Computed values

Within r2SCAN+rVV10, a bilayer of GaSe-type Ga2SeTe (Se-Ga-Ga-Te from the bottom) sliding from AbbA BccB to AbbA CaaC stacking (sites labeled bottom to top, uppercase for anions and lowercase for cations) (remark: not checked against measurements; the shear stress is rough) is found to have a peak interlayer shear stress (out of AbbA BccB stacking) of 291 MPa.
Within rev-vdW-DF2, parallel-stacked bilayer PtS2 sliding from AbC AbC to AbC BcA (sites labeled bottom to top, uppercase for anions and lowercase for cations) (remark: not checked against measurements) is found to have a peak interlayer shear stress (out of AbC AbC stacking) of 1201 MPa.
the AbBcBbA BcCaCcB to AbBcBbA CaAbAaC sliding transition of a parallel MoSi2N4 bilayer (+4% equibiaxial strain, bottom-up stacking notation, uppercase anions) was studied in r2SCAN+rVV10 (remark: not checked against measurements), where its peak interlayer shear stress equals 632 MPa, its 2D elastic constant C11 of one layer equals 445.3 N/m and its 2D elastic constant C12 of one layer equals 95.9 N/m.
a bilayer of GaSe-type GaInSe2 (Se-Ga-In-Se from the bottom) on ZrSe2 sliding from AbC AccA to AbC BaaB stacking (sites lettered from the bottom, anions in capitals, strained to a common lattice) was studied in r2SCAN+rVV10 (remark: not checked against measurements; the shear stress is rough), where its peak interlayer shear stress (out of AbC AccA stacking) equals 334 MPa.
a parallel bilayer of BN sliding from Ab Bc to Ab Ca stacking (at +4% biaxial strain, sites lettered from the bottom, anions in capitals) was studied in optB86b-vdW (remark: not checked against measurements), where its peak interlayer shear stress equals 297 MPa.